Simulation summary

## orthorhombic Al3AsP2 (space group #36)
HSE06 results
theoretical electronic band gap: 2.56 eV